Calculated properties

Within r2SCAN+rVV10 with HSE06 band edges, Ag(111) on a tetragonal ZrO2(100) substrate, fit 4 (remark: this method failed a lab check: a barrier's change between two metals on one substrate) is found to have an n-type SBH of 2.11 eV and a p-type SBH of 3.58 eV.

a HfB2/CdZnTe2(110) stack was studied in r2SCAN with HSE06 band edges (remark: this method failed a lab check: a barrier's change between two contacts on one III–V crystal; this method failed a lab check: a barrier's change between two nitrides or other such compounds on Si or Ge), where its n-type SBH equals 0.449 eV and its p-type SBH equals 1.03 eV.